DFT results

## pristine Cu(111), Co(CO)3(NO) adsorbed on a full inhibitor layer of aniline (bound by aniline → C6H6N* + ½ H2; 5.4 per nm²), 1.48 nm² cell
rev-vdW-DF2//r2SCAN+rVV10 results
remark: not checked against measurements
molecular adsorption energy (negative if bound): -0.25 eV

## bare TiN(100), reaction [C2H3O2]* + Mo(CO)6 → [C2H3O2]Mo(CO)5* + CO at a full inhibitor layer of acetic acid (bound by AcOH → C2H3O2* + ½ H2; 5.6 per nm²), 1.78 nm² cell, gas at 10 Pa
transition-state theory on r2SCAN+rVV10 results
remark: not checked against measurements; other bonds change too; with estimated vibrations
Arrhenius activation energy of the reaction from the adsorbed state (250 °C): 2.25 eV
log10 of the prefactor of the reaction from the adsorbed state in s⁻¹ (250 °C): 10.6
log10 of the rate constant of the reaction from the adsorbed state in s⁻¹ (250 °C): -11.0
log10 of the reverse rate constant in s⁻¹ (250 °C): 5.8
log10 of the reaction probability per collision (250 °C): -23.7